{"formula": "amorphous 50Bi₂O₃-50Ta₂O₅ (mol%)", "xc": "r²SCAN with HSE06's shift", "remark": "a learned potential made the glass", "calculated optical gap E_opt from Tauc extrapolation [eV]": 4.03}
{"formula": "amorphous Al45Si30Mg25 oxide", "xc": "r²SCAN with HSE06's shift", "remark": "a learned potential made the glass", "calculated optical gap E_opt from Tauc extrapolation [eV]": 5.74, "index of refraction (n) for 633 nm light": 1.603}
{"formula": "amorphous 75SiO₂-15.6K₂O-9.4Na₂O (mol%)", "xc": "r²SCAN with HSE06's shift", "remark": "a learned potential made the glass", "calculated optical gap E_opt from Tauc extrapolation [eV]": 5.75, "index of refraction (n) for 633 nm light": 1.470}
{"formula": "amorphous 66.7SiO₂-20K₂O-8.7B₂O₃-4.7Na₂O (mol%)", "xc": "r²SCAN with HSE06's shift", "remark": "a learned potential made the glass", "calculated optical gap E_opt from Tauc extrapolation [eV]": 5.98, "index of refraction (n) for 633 nm light": 1.479}
{"formula": "a-Si₀.₉₁Al₀.₀₉O₀.₈₂N₀.₇₅₇", "xc": "r²SCAN with HSE06's shift", "remark": "a learned potential made the glass", "calculated optical gap E_opt from Tauc extrapolation [eV]": 4.85, "index of refraction (n) for 633 nm light": 1.760}
{"formula": "amorphous Si51Y30Al19 oxynitride with 40% N", "xc": "r²SCAN with HSE06's shift", "remark": "a learned potential made the glass", "calculated optical gap E_opt from Tauc extrapolation [eV]": 4.75, "index of refraction (n) for 633 nm light": 1.912}
{"formula": "amorphous 81.7SiO₂-18.3B₂O₃ (mol%)", "xc": "r²SCAN with HSE06's shift", "remark": "a learned potential made the glass", "calculated optical gap E_opt from Tauc extrapolation [eV]": 8.43, "index of refraction (n) for 633 nm light": 1.465}
{"formula": "amorphous 59.5ZrO₂-19Bi₂O₃-21.4TiO₂ (mol%)", "xc": "r²SCAN with HSE06's shift", "remark": "a learned potential made the glass", "calculated optical gap E_opt from Tauc extrapolation [eV]": 3.68, "index of refraction (n) for 633 nm light": 2.290}
{"formula": "a-Ge₂₅Ga₂₀As₆Se₄₉", "xc": "r²SCAN with HSE06's shift", "remark": "a learned potential made the glass; this method failed a lab check: Tauc gap, between like materials", "calculated optical gap E_opt from Tauc extrapolation [eV]": 1.09}
{"formula": "amorphous 33.6Al₂O₃-22.7B₂O₃-43.8SiO₂ (mol%)", "xc": "r²SCAN with HSE06's shift", "remark": "a learned potential made the glass", "calculated optical gap E_opt from Tauc extrapolation [eV]": 6.69, "index of refraction (n) for 633 nm light": 1.536}
{"formula": "amorphous 49.5ZnO-26.8GeO₂-20.6WO₃-3.1In₂O₃ (mol%)", "xc": "r²SCAN with HSE06's shift", "remark": "a learned potential made the glass", "calculated optical gap E_opt from Tauc extrapolation [eV]": 3.98, "index of refraction (n) for 633 nm light": 1.901}
{"formula": "amorphous Hf58Si42 oxide", "xc": "r²SCAN with HSE06's shift", "remark": "a learned potential made the glass", "calculated optical gap E_opt from Tauc extrapolation [eV]": 5.88, "index of refraction (n) for 633 nm light": 1.826}
{"formula": "a-Si₀.₇₁Al₀.₂₉O₀.₉₂₈N₀.₆₁₈", "xc": "r²SCAN with HSE06's shift", "remark": "a learned potential made the glass", "calculated optical gap E_opt from Tauc extrapolation [eV]": 5.28, "index of refraction (n) for 633 nm light": 1.743}
{"formula": "a-Ge₂₆Ag₇Te₄₃Se₂₄", "xc": "r²SCAN with HSE06's shift", "remark": "a learned potential made the glass; this method failed a lab check: Tauc gap, between like materials", "calculated optical gap E_opt from Tauc extrapolation [eV]": 0.451}
{"formula": "a-Sb₂₈Ge₁₀Se₅₂S₁₀", "xc": "r²SCAN with HSE06's shift", "remark": "a learned potential made the glass; this method failed a lab check: Tauc gap, between like materials", "calculated optical gap E_opt from Tauc extrapolation [eV]": 1.72}
{"formula": "a-As₂₀Ge₁₅Se₄₅Te₂₀", "xc": "r²SCAN with HSE06's shift", "remark": "a learned potential made the glass; this method failed a lab check: Tauc gap, between like materials", "calculated optical gap E_opt from Tauc extrapolation [eV]": 1.29}
{"formula": "amorphous 55ZnO-25GeO₂-20WO₃ (mol%)", "xc": "r²SCAN with HSE06's shift", "remark": "a learned potential made the glass", "calculated optical gap E_opt from Tauc extrapolation [eV]": 4.16, "index of refraction (n) for 633 nm light": 1.907}
{"formula": "amorphous 33.3La₂O₃-25.4Nb₂O₅-41.3ZrO₂ (mol%)", "xc": "r²SCAN with HSE06's shift", "remark": "a learned potential made the glass", "calculated optical gap E_opt from Tauc extrapolation [eV]": 4.63, "index of refraction (n) for 633 nm light": 2.100}
{"formula": "amorphous 50Bi₂O₃-50La₂O₃ (mol%)", "xc": "r²SCAN with HSE06's shift", "remark": "a learned potential made the glass", "calculated optical gap E_opt from Tauc extrapolation [eV]": 3.28, "index of refraction (n) for 633 nm light": 2.202}
{"formula": "a-HfO₂", "xc": "r²SCAN with HSE06's shift", "remark": "a learned potential made the glass", "calculated optical gap E_opt from Tauc extrapolation [eV]": 5.35, "index of refraction (n) for 633 nm light": 2.107}
{"formula": "amorphous 87.2HfO₂-10.3SiO₂-2.6Al₂O₃ (mol%)", "xc": "r²SCAN with HSE06's shift", "remark": "a learned potential made the glass", "calculated optical gap E_opt from Tauc extrapolation [eV]": 5.63, "index of refraction (n) for 633 nm light": 2.026}
{"formula": "amorphous 43.3Ta₂O₅-42.5HfO₂-14.2Al₂O₃ (mol%)", "xc": "r²SCAN with HSE06's shift", "remark": "a learned potential made the glass", "calculated optical gap E_opt from Tauc extrapolation [eV]": 4.88, "index of refraction (n) for 633 nm light": 2.027}
{"formula": "amorphous Sb40S38Te22", "xc": "r²SCAN with HSE06's shift", "remark": "a learned potential made the glass; this method failed a lab check: Tauc gap, between like materials", "calculated optical gap E_opt from Tauc extrapolation [eV]": 1.09}
{"formula": "a-Si₀.₆₇B₀.₁₉Ba₀.₁₄O₀.₅₇₅N₀.₇₉₄", "xc": "r²SCAN with HSE06's shift", "remark": "a learned potential made the glass", "calculated optical gap E_opt from Tauc extrapolation [eV]": 4.82, "index of refraction (n) for 633 nm light": 1.792}